With r²SCAN, we obtain for hydrogen at an interstitial site in 3C-carborundum (space group F4̄3m) (3C polytype, charge +1, Cs symmetry, atom: the defect's H, with 1 C and 1 Si as neighbours) a C-H-Si angle of 88 deg.